First-principles data

Task: estimate the TASK result for vacant O site near the boundary between non-crystalline HfO₂ and non-crystalline In₂O₃ (in the amorphous In₂O₃, 6.5 Å away from interface 1) (remark: one site in one model; a metastable level in HSE06; the glass itself may hold the carrier; the same calculation in HSE06 missed its lab check).
Answer: defect level (+1/0) above E_V of a-In₂O₃ 1.76 eV